Calculations on AlScBi2O6 (space group R3) with SevenNet-l3i5 (machine-learned potential) yield a G_Hill of 54.98 GPa, a Young's modulus E in the Hill approximation of 140.8 GPa, an elastic modulus C11 of 220.0 GPa, an elastic modulus C12 of 106.3 GPa, an elastic modulus C13 of 47.13 GPa and an elastic modulus C33 of 155.8 GPa.

With PET-OMAD-S (machine-learned potential), we obtain for Ta3Al5 (space group P4/mmm) a G_Hill of 74.33 GPa, a Young's modulus E in the Hill approximation of 189.1 GPa, an elastic modulus C11 of 192.8 GPa, an elastic modulus C12 of 130.2 GPa, an elastic modulus C13 of 90.09 GPa and an elastic modulus C33 of 238.7 GPa.

With GGA-PBE, we obtain for Al2PSb (space group P3m1) a G_Hill of 34.51 GPa, a Young's modulus E in the Hill approximation of 87.12 GPa, an elastic modulus C11 of 110.3 GPa, an elastic modulus C12 of 39.43 GPa and an elastic modulus C13 of 29.51 GPa.

With PET-OMAD-S (machine-learned potential), we obtain for MoTaN2 (space group P-3m1) a G_Hill of 208.4 GPa, a Young's modulus E in the Hill approximation of 518.3 GPa, an elastic modulus C11 of 531.2 GPa, an elastic modulus C12 of 208.6 GPa, an elastic modulus C13 of 213.3 GPa and an elastic modulus C33 of 727.9 GPa.

Calculations on RuTaN2 (space group P3m1) with PET-MAD-S 1.6 (machine-learned potential) yield a G_Hill of 29.13 GPa, a Young's modulus E in the Hill approximation of 83.79 GPa, an elastic modulus C11 of 330.1 GPa, an elastic modulus C12 of 203.7 GPa, an elastic modulus C13 of 170.0 GPa and an elastic modulus C33 of 295.6 GPa.

Calculations on B2NP (space group P-6m2) with PET-MAD-S 1.6+D3(BJ) (machine-learned potential) yield a G_Hill of 39.15 GPa, a Young's modulus E in the Hill approximation of 103.6 GPa, an elastic modulus C11 of 465.9 GPa, an elastic modulus C12 of 235.5 GPa, an elastic modulus C13 of -1.86 GPa and an elastic modulus C33 of 39.86 GPa.

As measured, Sn3N4 (γ, spinel, Fd-3m) has a shear modulus of 64 GPa (nanoindentation). Calculations on β-Sn3N4 with SevenNet-l3i5+D3(BJ) (machine-learned potential) yield a G_Hill of 34.42 GPa, a Young's modulus E in the Hill approximation of 93.36 GPa, an elastic modulus C11 of 145.8 GPa, an elastic modulus C12 of 94.61 GPa, an elastic modulus C13 of 67.35 GPa and an elastic modulus C33 of 230.9 GPa.

With PET-OMat-S (machine-learned potential), we obtain for Fe2MnPdNi4 (space group Pmmm) (remark: not the ground state) a G_Hill of 71.26 GPa and a Young's modulus E in the Hill approximation of 185.8 GPa.

With MACE-MPA-0 (machine-learned potential), we obtain for ZnCdMg2Te4 (space group Pm) a G_Hill of 13.99 GPa and a Young's modulus E in the Hill approximation of 37.20 GPa.

When InSb (zincblende, F-43m) is measured, the shear modulus is 24.2 GPa (isotropic polycrystal average) and the Young's modulus is 61.9 GPa (isotropic polycrystal average). With PET-MAD-S 1.6 (machine-learned potential), we obtain for rock-salt InSb (space group Fm-3m) a G_Hill of 26.30 GPa, a Young's modulus E in the Hill approximation of 67.34 GPa, an elastic modulus C11 of 118.6 GPa, an elastic modulus C12 of 17.31 GPa and an elastic modulus C44 of 16.41 GPa.

Calculations on VTa2O6 (space group P-421m) with PET-OMat-S (machine-learned potential) yield a G_Hill of 86.66 GPa, a Young's modulus E in the Hill approximation of 223.3 GPa, a ΔE relative to the P42/mnm configuration of 16.96 meV atom⁻¹, a Poisson's ratio (Voigt–Reuss–Hill average) of 0.288, an isotropic aggregate VP of 6.127 km s⁻¹ and a polycrystalline shear wave velocity of 3.342 km s⁻¹.

With MACE-MPA-0 (machine-learned potential), we obtain for Zn3CuO4 (space group P3m1) a G_Hill of 31.04 GPa, a Young's modulus E in the Hill approximation of 86.17 GPa, an elastic modulus C11 of 178.2 GPa, an elastic modulus C12 of 116.6 GPa, an elastic modulus C13 of 95.66 GPa and an elastic modulus C33 of 183.4 GPa.

With MACE-MPA-0 (machine-learned potential), we obtain for Ge2Si3O10 (space group C2) a G_Hill of 10.18 GPa and a Young's modulus E in the Hill approximation of 25.15 GPa.

Experiment gives Si (Fd-3m) a shear modulus of 63.7 GPa (300 K, sqrt(C44(C11-C12)/2) from single-crystal constants), a Young's modulus of 165 GPa (single crystal, whisker), a C11 of 165 GPa (293 K), a C12 of 63.9 GPa (cubic, single crystal, 298 K) and a C44 of 79.59 GPa (diamond cubic, single crystal). With GGA-PBE, we obtain for c-Si a G_Hill of 62.11 GPa, a Young's modulus E in the Hill approximation of 151.1 GPa, an elastic modulus C11 of 152.5 GPa, an elastic modulus C12 of 56.69 GPa and an elastic modulus C44 of 73.89 GPa.

In the lab, Sn (I41/amd) shows a Young's modulus of 55 GPa (298 K). In the lab, Sn (tetragonal, I41/amd) shows a shear modulus of 18 GPa (298 K). With GFN1-xTB (tight binding), we obtain for Sn (space group P63/mmc) a G_Hill of 19.09 GPa, a Young's modulus E in the Hill approximation of 51.62 GPa, an elastic modulus C11 of 84.54 GPa, an elastic modulus C12 of 46.35 GPa, an elastic modulus C13 of 42.97 GPa and an elastic modulus C33 of 90.16 GPa.

Calculations on Pd2HgSe3 (space group P-3m1) with PET-OMat-S (machine-learned potential) yield a G_Hill of 15.57 GPa, a Young's modulus E in the Hill approximation of 41.80 GPa, an elastic modulus C11 of 78.74 GPa, an elastic modulus C12 of 35.18 GPa, an elastic modulus C13 of 31.93 GPa and an elastic modulus C33 of 51.95 GPa.